First-principles data

Mn₅Co₆Cd (Cmmm) was studied in SevenNet-l3i5 (machine-learned potential), where its bulk modulus K equals 110 GPa.

Eu₂CdAsSb (Cmc2₁) was studied in PET-OMat-S (machine-learned potential), where its bulk modulus K equals 38 GPa.